r2SCAN+U gives PbFe2(AsO4)2(OH)2 (C2/m) a mean Bader charge (Pb) of 1.54 e, a mean Bader charge (Fe) of 2.00 e, a mean Bader charge (H) of 0.63 e, a mean Bader charge (As) of 2.81 e and a mean Bader charge (O) of -1.24 e.
DFT-r2SCAN gives ZrTeO5 (C2/c) a hole mass (along b) of 1.6 m_e, a hole mass (normal to the bc plane) of 1.7 m_e and a hole mass (along c) of 4.6 m_e.
DFT-r2SCAN predicts that GdPdIn2 (Cmcm) has a formation energy of -0.74 eV/atom.
DFT-r2SCAN predicts that Ba2Ti3Ta4O18 (P21/c) has an electron density of states mass of 1.7 m_e, an effective density of conduction states at 300 K of 5.8e+19 per cm³, a distance to the next conduction band of 0.08 eV, a hole mass of 11 m_e, a hole density of states mass of 11 m_e and an effective density of valence states at 300 K of 9.7e+20 per cm³.
DFT-r2SCAN predicts that Ba2CuO3 (Immm) has an elastic constant (C44) of 44.6 GPa, an elastic constant (C55) of 29.5 GPa and an elastic constant (C66) of 45.5 GPa.
r2SCAN+U+rVV10 gives RbCo2ScBr8 (C2/m) a hole mass (along b) of 3.4 m_e, a hole mass (at 20° from the normal to the bc plane) of 4.6 m_e and a hole mass (at 20° from c) of 16 m_e.
r2SCAN+rVV10 gives Rb2ReBr5Cl (I4mm) a calculated least direct gap of 1.87 eV and a calculated band gap with spin-orbit coupling of 1.48 eV.
r2SCAN+rVV10 gives Ba2As (I4/mmm) (remark: metallic, and in good metals electrons carry most of the heat) a bulk over shear modulus of 1.69, a longitudinal sound speed of 3.16 km/s, a transverse sound speed of 1.82 km/s, a mean sound speed of 2.02 km/s, a Debye temperature of 180 K and a minimum lattice thermal conductivity of 0.34 W/(m K).
DFT-HSE06 gives Cs2RbMgBr5 (Immm) a calculated band gap of 4.91 eV.
DFT-r2SCAN predicts that Mg2InSi (P21/m) has an elastic constant (C11) of 83.2 GPa, an elastic constant (C12) of 35.3 GPa, an elastic constant (C13) of 44.8 GPa, an elastic constant (C22) of 119 GPa, an elastic constant (C23) of 28.8 GPa and an elastic constant (C33) of 63.0 GPa.
r2SCAN+rVV10 predicts that K4La3PuTe8 (R-3m) has a nearest neighbours (Pu–Te) of 3.18 Å, a nearest neighbours (La–Te) of 3.23 Å and a nearest neighbours (K–Te) of 3.50 Å.
r2SCAN+rVV10 gives C7H6NNaO3S2 (P212121) a nearest neighbours (O–H) of 0.97 Å, a nearest neighbours (C–H) of 1.08 Å, a nearest neighbours (C–N) of 1.34 Å, a nearest neighbours (C–C) of 1.38 Å, a nearest neighbours (O–S) of 1.45 Å and a nearest neighbours (C–S) of 1.68 Å.
DFT-r2SCAN gives La3PdAu2 (Cmmm) a nearest neighbours (La–Pd) of 3.06 Å and a nearest neighbours (La–Au) of 3.22 Å.
DFT-r2SCAN gives Y2Ni3AgSn4 (P-4m2) an interband ε2 (0.5 eV) of 41, an interband ε2 (0.75 eV) of 35, an interband ε2 (1 eV) of 24, an interband ε2 (1.25 eV) of 17, an interband ε2 (1.5 eV) of 16 and an interband ε2 (2 eV) of 12.
r2SCAN+rVV10 predicts that AgBi4S7 (Cm) has a states at the Fermi level per eV per atom of its element (Ag 4d) of 0.71, a states at the Fermi level per eV per atom of its element (Bi 6s) of 0.048, a states at the Fermi level per eV per atom of its element (Bi 6p) of 0.046 and a states at the Fermi level per eV per atom of its element (S 3p) of 0.43.
r2SCAN+rVV10 predicts that In6SnCl8 (R-3) has an electrons per atom (filled shells, Cl 3p) of 5.4 and a band centre from the valence band top (filled shells, Cl 3p) of -3.08 eV.